First-principles data

Crystal & Space group & System & Theory & Remark & Result \\
\hline
trigonal Ti$_3$Mo$_3$Ge$_2$Si & P31m, #157 & neutral missing Mo atom ($\mathrm{v_{Mo}}$), 27 atoms per supercell & HSE06 & - & mean density of states in a window of roughly ±0.4 eV centred on E$_F$ 0.470 states/eV per atom \\
tetragonal Sc$_2$WRh$_9$ & P4/mmm, #123 & Mo-on-W substitution ($\mathrm{Mo_{W}}$), 1/4 substitution & rMS-RPBEl & - & mean density of states in a window of roughly ±0.4 eV centred on E$_F$ 0.814 states/eV per atom \\
tetragonal Nb$_8$Mo(100) & I4/mmm, #139 & 9.8 Å thick layer & PBEsol & - & mean density of states in a window of roughly ±0.2 eV centred on E$_F$ 1.158 states/eV per atom \\
tetragonal Pd$_5$Se$_8$ & I-4m2, #119 & neutral interstitial Se ($\mathrm{Se_{i}}$), supercell size: 26 atoms, chemical potential limit: Pd-rich & HSE06 & doubtful: it includes the strain energy of another functional's geometry & E$_{form}$ 1.28 eV \\
hexagonal Zr$_6$Al$_2$P(10-10) & P-62m, #189 & 19.5 Å thick layer & MS-B86bl & - & mean density of states in a window of roughly ±0.2 eV centred on E$_F$ 0.900 states/eV per atom \\
hexagonal BaAuO$_2$(11-20) & P6$_3$/mmc, #194 & 4.2 Å thick layer & r2SCAN & - & mean NN distance 2.054 Å; geometric slab thickness excluding atomic radii 2.031 Å; closest atom–atom distance 1.901 Å \\
cubic Ta$_3$Mo$_5$ & Im-3m, #229 & neutral Ta-on-Mo antisite ($\mathrm{Ta_{Mo}}$) (next to 8 Mo), supercell size: 32 atoms, chemical potential limit: Mo-rich & HSE06 & doubtful: it includes the strain energy of another functional's geometry & E$_{form}$ 0.06 eV \\
In2GaAl3N6 & Pm & neutral N vacancy (site 2 of 6), 24-atom cell & HSE06 & - & calculated width of the largest electronic gap close to E$_F$ 2.295 eV; calculated electronic gap between occupied and empty levels 0.000 eV \\
Ca$_2$Mg$_4$Zn & - & (0001)-oriented slab, around 15 Å in thickness, indices relative to the ordered structure's axes, outermost Mg exchanged for Ag & LDA & - & work function 4.11 eV \\
hexagonal YRh$_2$Zn$_3$ & P6/mmm, #191 & neutral missing Y atom ($\mathrm{v_{Y}}$), 36 atoms per supercell & PBEsol & - & mean density of states in a window of roughly ±0.4 eV centred on E$_F$ 0.599 states/eV per atom \\
tetragonal Ta$_2$Nb(100) & I4/mmm, #139 & 6.6 Å thick layer & r2SCAN+SOC & - & mean density of states in a window of roughly ±0.2 eV centred on E$_F$ 1.215 states/eV per atom \\
monoclinic Ga$_2$NP & Cm, #8 & neutral Li interstitial ($\mathrm{Li_{i}}$), 24 atoms per supercell, pure elements as reference & BEEF-vdW & doubtful: it includes the strain energy of another functional's geometry & E$_{form}$ 0.61 eV \\
rhombohedral Ti$_2$CuAl$_4$ & R3m, #160 & - & vdW-DF3-opt1 & - & mean density of states in a window of roughly ±0.2 eV centred on E$_F$ 0.788 states/eV per atom \\
triclinic Sc$_5$O$_2$ & P-1, #2 & vanadium-on-Sc substitution (site 3 of 3), 1/20 substitution & HSE06 & - & mean density of states in a window of roughly ±0.4 eV centred on E$_F$ 0.581 states/eV per atom \\
monoclinic PtCu$_3$ & C2/m, #12 & neutral missing Cu atom ($\mathrm{v_{Cu}}$) (site 3 of 3), supercell size: 32 atoms, chemical potential limit: Cu-rich & SOGGA & doubtful: it includes the strain energy of another functional's geometry & E$_{form}$ 1.75 eV \\
monoclinic CdZn$_3$S$_2$Se$_2$(010) & Cm, #8 & 9.9 Å thick layer & LDA & - & IP 5.94 eV \\